Simulation summary

BaSrCo₂Rh₄In₈ in P2/m by r²SCAN -> average nearest-neighbor distance at the 14-coordinate Co site 2.905 angstrom
Rh₄CoNiAl₆ in C2/m by r²SCAN -> average nearest-neighbor distance at the 14-coordinate Co site 2.696 angstrom